DFT results

PBEsol-1/2 predicts that Hf<sub>3</sub>GeO<sub>8</sub> in I-42m has an E<sub>g</sub>^dir − E<sub>g</sub> (PBEsol-1/2) of 0.10 eV.
PBEsol-1/2 gives Ag2HgSiTe4 in I-42m an E<sub>g</sub>^dir − E<sub>g</sub> (PBEsol-1/2) of 0.00 eV.